First-principles data

With LAK, we obtain for Co₂AgSi₂ in P4/mbm, tetragonal (fixed Co₂CuSi₂ cell) a density of states within about 0.2 eV of the Fermi level of 0.272 states/eV per atom.

Calculations on Cr₄Ru in I4/m, tetragonal ((001) in-plane biaxial strain of +1%) with MS-PBEl yield a density of states within about 0.2 eV of the Fermi level of 1.094 states/eV per atom, an energy relative to the unstrained cell of 3.990 meV/atom and a mean in-plane stress, positive in tension of 5.180 GPa.

With AM05, we obtain for RbTcF₆ in Fm3̄m, cubic a density of states within about 0.2 eV of the Fermi level of 2.084 states/eV per atom, a shear modulus (Hill average) of 2.75 GPa, a Young's modulus (Hill average) of 7.60 GPa, an elastic constant C11 of 26.14 GPa, an elastic constant C12 of 3.06 GPa and an elastic constant C44 of 0.40 GPa.

With LDA, we obtain for chromium tetraboride in Immm, orthorhombic ((001) in-plane biaxial strain of +0.8%) a density of states within about 0.2 eV of the Fermi level of 0.123 states/eV per atom.

With optB88-vdW, we obtain for ScRhPt2 in P4/mmm a density of states within about 0.2 eV of the Fermi level of 0.899 states/eV per atom, a mean Fermi velocity of 4.033 10⁵ m/s, a shear modulus (Hill average) of 100.5 GPa, a Young's modulus (Hill average) of 258.5 GPa, an elastic constant C11 of 297.8 GPa and an elastic constant C12 of 152.3 GPa.

Calculations on FePtSi₂ in P4/mmm, tetragonal with SCAN yield a density of states within about 0.2 eV of the Fermi level of 0.273 states/eV per atom, a mean Fermi velocity of 7.648 10⁵ m/s, a spin polarisation near the Fermi level of 15.16 % and a largest spin moment on one atom of 1.663 μB.

Calculations on LaPt3B in Pm-3m with PBEsol yield a density of states within about 0.2 eV of the Fermi level of 0.754 states/eV per atom.

Calculations on NbZrTa₂Si₂ in Fmm2, orthorhombic with r2SCAN yield a density of states within about 0.2 eV of the Fermi level of 0.586 states/eV per atom, a Drude plasma energy (mean over directions) of 3.913 eV and a resistivity times mean free path, ρλ (mean over directions) of 13.91 10⁻¹⁶ Ω m².

Calculations on TiIrRhPt in Pmmm (-3% uniaxial strain along [100]) with LDA yield a density of states within about 0.2 eV of the Fermi level of 0.478 states/eV per atom and a mean Fermi velocity of 5.469 10⁵ m/s.

Calculations on YScCd in I4mm with AM05 yield a density of states within about 0.2 eV of the Fermi level of 1.705 states/eV per atom and a mean Fermi velocity of 1.839 10⁵ m/s.

With mBEEF, we obtain for CGeSi3 in R3m a density of states within about 0.2 eV of the Fermi level of 0.078 states/eV per atom.

With r2SCAN-L, we obtain for PdNiIn in P4/nmm, tetragonal a density of states within about 0.2 eV of the Fermi level of 0.588 states/eV per atom.

Calculations on Ba₃Mn₂O₅ in Immm, orthorhombic (fixed Ba₃Cu₂O₅ cell) with r2SCAN+rVV10 yield a density of states within about 0.2 eV of the Fermi level of 0.133 states/eV per atom, a spin polarisation near the Fermi level of 13.14 % and a largest spin moment on one atom of 3.219 μB.

Calculations on V₂RhC in R3m, rhombohedral with HISS yield a density of states within about 0.2 eV of the Fermi level of 0.314 states/eV per atom and a mean Fermi velocity of 4.422 10⁵ m/s.

Calculations on Sr₂AgZn in Amm2, orthorhombic with rev-vdW-DF2 yield a density of states within about 0.2 eV of the Fermi level of 0.651 states/eV per atom, a mean Fermi velocity of 4.359 10⁵ m/s, a shear modulus (Hill average) of 13.14 GPa, a Young's modulus (Hill average) of 34.01 GPa, a Poisson's ratio (Hill average) of 0.294 and a longitudinal speed of sound in a polycrystal of 3.130 km/s.

Calculations on Ta₂ZnAl in Amm2, orthorhombic ((001) in-plane biaxial strain of +3%) with r2SCAN+SOC yield a density of states within about 0.2 eV of the Fermi level of 0.433 states/eV per atom, a mean Fermi velocity of 3.963 10⁵ m/s, an energy relative to the unstrained cell of 29.39 meV/atom and a mean in-plane stress, positive in tension of 9.364 GPa.